Crystal; Symmetry; System; Functional; Result
CsRbTiF6; P3m1; (11-20) surface, 12.1 Å film; PBEsol; "nearest-neighbor distance averaged over all atoms 2.088 Å; separation of the film's two opposite outermost atomic planes 11.48 Å; minimum interatomic distance 1.818 Å"
Si₂CGe(112̄0); R3m; 5.1 Å thick film; PBEsol; "nearest-neighbor distance averaged over all atoms 1.998 Å; separation of the film's two opposite outermost atomic planes 4.704 Å; minimum interatomic distance 1.806 Å"
InGaSbAs(112̄0); R3m; 6.6 Å thick film; PBE; "nearest-neighbor distance averaged over all atoms 2.609 Å; separation of the film's two opposite outermost atomic planes 5.241 Å; minimum interatomic distance 2.507 Å"
MoSeTe; P3̄m1; 2D sheet, thickness of 2 layers; PBE+D3(BJ); "nearest-neighbor distance averaged over all atoms 2.598 Å; z_max − z_min of the atomic positions 9.996 Å; average layer spacing d_avg 6.416 Å"
Hf₄TiC₅(100); C2/m; 18.6 Å thick film; PBEsol; "nearest-neighbor distance averaged over all atoms 2.198 Å; separation of the film's two opposite outermost atomic planes 17.39 Å; minimum interatomic distance 1.985 Å"
BiAuO₃(010); Ama2; 6.6 Å thick film; PBEsol; "nearest-neighbor distance averaged over all atoms 2.008 Å; separation of the film's two opposite outermost atomic planes 4.326 Å; minimum interatomic distance 1.942 Å"
indium (In); -; (001)-oriented film, approximately 7 Å thick, with Sn on the outermost In sites; PBEsol; "nearest-neighbor distance averaged over all atoms 3.042 Å; z_max − z_min of the atomic positions 4.706 Å; separation between a replacement atom and the closest atom in the rest of the thin film 3.042 Å"
W₂MoSi₆(100); C2/m; 7.8 Å thick film; PBEsol; "nearest-neighbor distance averaged over all atoms 2.539 Å; separation of the film's two opposite outermost atomic planes 6.345 Å; minimum interatomic distance 2.525 Å"
YVSi₂(010); Pmc2₁; 10.8 Å thick film; PBE; "nearest-neighbor distance averaged over all atoms 2.534 Å; separation of the film's two opposite outermost atomic planes 9.620 Å; minimum interatomic distance 2.380 Å"
NaCl-type lutetium bismuthide(001); -; 9.3 Å thick film; PBE; "nearest-neighbor distance averaged over all atoms 3.053 Å; separation of the film's two opposite outermost atomic planes 6.509 Å; minimum interatomic distance 2.984 Å"
AsP(112̄0); R3m; 10.9 Å thick film; PBEsol; "nearest-neighbor distance averaged over all atoms 2.358 Å; separation of the film's two opposite outermost atomic planes 9.304 Å; minimum interatomic distance 2.324 Å"
TiCrS2; P-3m1; (10-10) surface, 5.9 Å film; PBE; "nearest-neighbor distance averaged over all atoms 2.398 Å; separation of the film's two opposite outermost atomic planes 5.009 Å; minimum interatomic distance 2.380 Å"
Pd₂GeSi(100); Pmn2₁; 3.5 Å thick film; PBEsol; "nearest-neighbor distance averaged over all atoms 2.330 Å; separation of the film's two opposite outermost atomic planes 2.326 Å; minimum interatomic distance 2.269 Å"
tetragonal tungsten disilicide(001); I4/mmm; 15.6 Å thick film; PBEsol; "nearest-neighbor distance averaged over all atoms 2.567 Å; separation of the film's two opposite outermost atomic planes 14.20 Å; minimum interatomic distance 2.531 Å"
germanium telluride (GeTe); -; (112̄0)-oriented film, approximately 10 Å thick, with Cd on the outermost Ge sites; PBEsol; "nearest-neighbor distance averaged over all atoms 2.804 Å; z_max − z_min of the atomic positions 8.567 Å; separation between a replacement atom and the closest atom in the rest of the thin film 2.841 Å"
orthorhombic dimolybdenum carbide(010); -; 6.1 Å thick film; PBE; "nearest-neighbor distance averaged over all atoms 2.074 Å; separation of the film's two opposite outermost atomic planes 4.636 Å; minimum interatomic distance 2.037 Å"